SiP in R-3m, at 4.5 GPa
functional: rev-vdW-DF2
lowest optical phonon frequency at Γ (imaginary shown as negative): 103.2 cm-1

MgAu3In2 in P-3m1
functional: MACE-MPA-0 (machine-learned potential)
lowest optical phonon frequency at Γ (imaginary shown as negative): 37.41 cm-1

Pb3ZnSeTe3 in Cm
functional: r2SCAN
lowest optical phonon frequency at Γ (imaginary shown as negative): 29.38 cm-1

TaMoS3Te in P3m1
functional: HSE06+D3(BJ)
lowest optical phonon frequency at Γ (imaginary shown as negative): 35.67 cm-1

InBi in P4/nmm
functional: HSE06+D3(BJ)
lowest optical phonon frequency at Γ (imaginary shown as negative): 47.72 cm-1

Cs2Hg3Pb2S8 in P-1
functional: PBEsol
lowest optical phonon frequency at Γ (imaginary shown as negative): 24.31 cm-1

ordered CaIn0.5Ga0.5As in P4mm, at 3 GPa
functional: HISS
lowest optical phonon frequency at Γ (imaginary shown as negative): 54.29 cm-1

Mg3Te2S in Cc, +1.5% biaxial strain in the (001) plane, other dimensions held
functional: r2SCAN
lowest optical phonon frequency at Γ (imaginary shown as negative): 49.93 cm-1
one-third of the trace of the high-frequency dielectric tensor: 4.685
polarization-averaged long-wavelength refractive index: 2.164

Mg5ZnS2Te4 in P3m1
functional: r2SCAN
lowest optical phonon frequency at Γ (imaginary shown as negative): 24.69 cm-1

SrAuSb in P-6m2
functional: r2SCAN
lowest optical phonon frequency at Γ (imaginary shown as negative): 35.86 cm-1

CoMn8 in I4/mmm
functional: PBEsol
remark: not the ground state; doubtful
lowest optical phonon frequency at Γ (imaginary shown as negative): 125.0 cm-1

Y2GaSi2 in P4/mbm
functional: PET-OMat-S (machine-learned potential)
lowest optical phonon frequency at Γ (imaginary shown as negative): 69.48 cm-1

ScZrNi2 in P4/mmm
functional: HSE06
lowest optical phonon frequency at Γ (imaginary shown as negative): 105.2 cm-1

Sr2CdO3 in I4/mmm
functional: LDA
lowest optical phonon frequency at Γ (imaginary shown as negative): 82.08 cm-1

LuLiSTe in R-3m
functional: PET-OMat-S (machine-learned potential)
lowest optical phonon frequency at Γ (imaginary shown as negative): 52.51 cm-1

SnTaF6 in Fm-3m, on the lattice of FeTaF6
functional: r2SCAN
lowest optical phonon frequency at Γ (imaginary shown as negative): -201.1 cm-1

ordered Ge0.5Si0.5O2 in Cmmm
functional: PBEsol
lowest optical phonon frequency at Γ (imaginary shown as negative): 174.7 cm-1
κ_l,avg (300 K): 50.39 W/(m·K)
average lattice thermal conductivity of the isotopically pure crystal at 300 K: 52.81 W/(m·K)

K3ZnF6 in P-1
functional: HSE03
lowest optical phonon frequency at Γ (imaginary shown as negative): 41.59 cm-1

As2SO6 in C2/c
functional: r2SCAN
lowest optical phonon frequency at Γ (imaginary shown as negative): 61.67 cm-1
one-third of the trace of the high-frequency dielectric tensor: 3.224
polarization-averaged long-wavelength refractive index: 1.796

Cd7S2Se3Te2 in R3m
functional: PBEsol
lowest optical phonon frequency at Γ (imaginary shown as negative): 17.48 cm-1

ordered Ba0.5Sr0.5AgTeF in P4mm
functional: PET-MAD-S 1.6 (machine-learned potential)
lowest optical phonon frequency at Γ (imaginary shown as negative): 53.29 cm-1

Y3CuSnS7 in P63
functional: HSE06
lowest optical phonon frequency at Γ (imaginary shown as negative): 45.88 cm-1

NiAs-type AlP in P63/mmc
functional: MACE-MPA-0 (machine-learned potential)
lowest optical phonon frequency at Γ (imaginary shown as negative): 152.8 cm-1

TiIrAgAl6 in P4mm
functional: PBEsol
lowest optical phonon frequency at Γ (imaginary shown as negative): 62.79 cm-1